Calculations on a La–N defect pair (La_Hf–N_O) in ordered Hf₀.₅Zr₀.₅O₂ (space group No. 7) (polar orthorhombic phase, alternating Hf/Zr (001) layers, charge state 0, O site coordinated by 2 Hf (2.12–2.24 Å) and 2 Zr (2.15–2.26 Å)) with DFT-r2SCAN (remark: such values missed their lab check, which had only other elements) yield an initial-state Zr 3d binding-energy shift from the perfect crystal (one atom 2.7 Å from the defect's centre) of -0.32 eV, an initial-state Zr 3d binding-energy shift from the perfect crystal (one atom 2.9 Å from the defect's centre) of 0.03 eV and an initial-state Zr 3d binding-energy shift from the perfect crystal (one atom 5.1 Å from the defect's centre) of 0.59 eV. Calculations on Mg on Zr's site next to Y on Zr's site in monoclinic ZrO2 (space group P21/c) (charge -1) with DFT-r2SCAN (remark: such values missed their lab check, which had only other elements) yield an initial-state Zr 3d binding-energy shift from the perfect crystal (one atom 4.4 Å from the defect's centre) of -0.25 eV and an initial-state Zr 3d binding-energy shift from the perfect crystal (one atom 4.7 Å from the defect's centre) of -0.18 eV.